Simulation summary

HSE run on Co2Nb5 (I4/mmm) finished: volume per atom = 15.6 Å3/atom